DFT-LDA run on antiparallel bilayer of SnSe2 on GaSe sliding from AbbA BaC to AbbA CbA stacking, stacking written from the bottom layer up, anion sites capitalized, lattice mismatch fully accommodated by strain (remark: not checked against measurements) finished: peak interlayer shear stress (out of AbbA CbA stacking) = 424 MPa
DFT-LDA run on antiparallel bilayer of ZrSe2 on GaSe sliding from AbbA BaC to AbbA CbA stacking, stacking written from the bottom layer up, anion sites capitalized, lattice mismatch fully accommodated by strain (remark: not checked against measurements) finished: peak interlayer shear stress (out of AbbA CbA stacking) = 579 MPa
r2SCAN+rVV10 run on bilayer of GaSe-type Ga2SSe (Se-Ga-Ga-S from the bottom) on H-MoTe2 sliding from AbA BccB to AbA CaaC stacking, stacking written from the bottom layer up, anion sites capitalized, lattice mismatch fully accommodated by strain (remark: not checked against measurements; the shear stress is rough) finished: peak interlayer shear stress (out of AbA BccB stacking) = 354 MPa
r2SCAN+rVV10 run on R-type BN bilayer whose stacking order changes from Ab Bc to Ab Ca as one layer slides over the other, -4% equibiaxial strain, bottom-up stacking notation, uppercase anions (remark: not checked against measurements) finished: peak interlayer shear stress = 276 MPa, 2D elastic constant C11 of one layer = 390.6 N/m, 2D elastic constant C12 of one layer = 124.5 N/m
rev-vdW-DF2 run on 2L α-In2Se3 (tetrahedral sides inward, AcBbA/BcCaB → AcBbA/CaAbC sliding), P⊥ = 1 GPa, sites bottom → top, anions uppercase (remark: not checked against measurements; a layer's own planes slip at some shifts, so it may keep its form only by symmetry; sensitive to the choice of valence shells) finished: peak interlayer shear stress = 492 MPa
DFT-LDA run on bilayer of GaSe-type In2SSe (S-In-In-Se from the bottom) on InSe sliding from AbbA BccB to AbbA CaaC stacking, stacking written from the bottom layer up, anion sites capitalized, lattice mismatch fully accommodated by strain (remark: not checked against measurements) finished: peak interlayer shear stress (out of AbbA BccB stacking) = 391 MPa
r2SCAN+rVV10 run on HfSe2-on-GaSe bilayer (parallel, AbbA BcA → AbbA CaB sliding), stacking written from the bottom layer up, anion sites capitalized, lattice mismatch fully accommodated by strain (remark: not checked against measurements; the shear stress is rough) finished: peak interlayer shear stress (out of AbbA BcA stacking) = 340 MPa
r2SCAN+rVV10 run on a parallel bilayer of WS2 sliding from AbA BcB to AbA CaC stacking, at -1% biaxial strain, sites lettered from the bottom, anions in capitals (remark: not checked against measurements) finished: peak interlayer shear stress = 431 MPa, 2D elastic constant C11 of one layer = 171.0 N/m, 2D elastic constant C12 of one layer = 37.5 N/m
DFT-LDA run on bilayer of WSSe (Se-W-S from the bottom) on MoSe2 sliding from AbA BaB to AbA CbC stacking, stacking written from the bottom layer up, anion sites capitalized, lattice mismatch fully accommodated by strain (remark: not checked against measurements) finished: peak interlayer shear stress (out of AbA BaB stacking) = 873 MPa
r2SCAN+rVV10 run on antiparallel bilayer HfSe2 sliding from AbC AcB to AbC BaC stacking, +2% equibiaxial strain, bottom-up stacking notation, uppercase anions (remark: not checked against measurements) finished: peak interlayer shear stress = 245 MPa, 2D elastic constant C11 of one layer = 69.7 N/m, 2D elastic constant C12 of one layer = 10.1 N/m
DFT-LDA run on antiparallel bilayer of WSi2N4 on MoSi2N4 sliding from AbBcBbA BaAcAaB to AbBcBbA CbBaBbC stacking, stacking written from the bottom layer up, anion sites capitalized, lattice mismatch fully accommodated by strain (remark: not checked against measurements) finished: peak interlayer shear stress (out of AbBcBbA BaAcAaB stacking) = 1158 MPa